Simulation summary

the third intermediate in the aqueous cleavage of the Si-As bond of SiF3-AsH2 (a cluster model of arsenic-doped silicon) by OH⁻, 3 further explicit waters, etchant at 1 mol/L, associative path; at this point: with the bond broken and a new group on the center by ωB97M-V/SMD//B3LYP-D4 → IAO net charge q(Si) of the central atom 2.06 e, net atomic charge of the leaving As from IAO population analysis -0.62 e, Wiberg bond index of the newly formed Si–O bond 1.03